Formula  System  Functional  Remark  FS segregation energy with the solute in its most stable site on either fracture surface, substitutional site in bulk Ir as zero (negative = bound) [eV]
grain-boundary Al in fcc Ir, S11 (113)[11̄0] symmetric tilt boundary  one solute atom per 0.86 nm²  r²SCAN  not checked against measurements  -0.68